Simulation summary

| Crystal | Space group | Functional | Mixing energy relative to GaAlSb2 and GaInSb2 in the R3m structure [meV atom⁻¹] |
|---|---|---|---|
| ordered Ga0.5Al0.25In0.25Sb | Pm, #6 | LDA | 2.338 |